{"formula": "Cd2GeSiP4", "sg": "I-4", "xc": "SevenNet-l3i5 (machine-learned potential)", "formation energy from the elements [eV atom⁻¹]": -0.17}
{"formula": "TaVMn", "sg": "Imma, no. 74", "xc": "MVS", "electronic density of states near the Fermi level (within about 0.2 eV) [states/eV per atom]": 0.916}
{"formula": "ScAlPAs", "sg": "Cm, no. 8", "xc": "PET-OMat-S+D3(BJ) (machine-learned potential)", "formation energy from the elements [eV atom⁻¹]": -0.72}
{"formula": "Zr2TiWSi4", "sg": "Pm, no. 6", "case": "+0.75% biaxial strain in the (001) plane", "xc": "SCAN", "electronic density of states near the Fermi level (within about 0.2 eV) [states/eV per atom]": 0.492}
{"formula": "Sc6SiTe4S", "sg": "C2/m, no. 12", "xc": "OFR2", "formation energy from the elements [eV atom⁻¹]": -1.30}
{"formula": "Na2PdI6", "sg": "R-3, no. 148", "xc": "MN12-SX", "calculated band gap [eV]": 1.08}
{"formula": "Si2S3Se", "sg": "P-1, no. 2", "case": "P-1 order with 50% unlike pairs", "xc": "rev-vdW-DF2", "average electron effective mass [mₑ]": 0.89}
{"formula": "Pb3ZnSSe3", "sg": "Amm2, no. 38", "case": "at 2 GPa", "xc": "HSE06", "mean atomic volume [Å³/atom]": 26.6}
{"formula": "1T-NbS2", "sg": "P-3m1, no. 164", "case": "+2.4% uniaxial strain along [1-100]", "measured": "unstrained NbS2 (2H, P63/mmc): band gap = 0 eV (a metal, no gap)", "xc": "LDA", "calculated band gap [eV]": 0.00}
{"formula": "MgZn2Cl6", "sg": "C2/m, no. 12", "xc": "MS-B86bl", "remark": "doubtful: it includes the strain energy of another functional's geometry", "formation energy from the elements [eV atom⁻¹]": -1.23}
{"formula": "CoAl6", "sg": "R-3m, no. 166", "xc": "EAM (force field)", "Voigt–Reuss–Hill shear modulus [GPa]": 32.01, "Young's modulus E in the Hill approximation [GPa]": 84.13, "stiffness matrix element C11 [GPa]": 146.9, "stiffness matrix element C12 [GPa]": 67.62, "stiffness matrix element C13 [GPa]": 52.13, "stiffness matrix element C33 [GPa]": 80.84}
{"formula": "Ta6WMo", "sg": "Cmmm, no. 65", "xc": "TASK", "electronic density of states near the Fermi level (within about 0.4 eV) [states/eV per atom]": 0.994}
{"formula": "Gd2TaNbO8", "sg": "P2", "xc": "PBEsol", "maximum atom-resolved spin moment [μ_B]": 6.784, "median of the optical transition energies [eV]": 7.928}
{"formula": "Sc3Co2Zn", "sg": "P4/mmm, no. 123", "case": "spins alternating (110) planes", "xc": "PBEsol", "mean atomic volume [Å³/atom]": 15.7}
{"formula": "MgSnSi2O7", "sg": "C2", "xc": "r2SCAN", "formation energy from the elements [eV atom⁻¹]": -2.75}
{"formula": "TaZnAl2", "sg": "P4/mmm, no. 123", "xc": "MACE-MPA-0 (machine-learned potential)", "mean atomic volume [Å³/atom]": 15.5}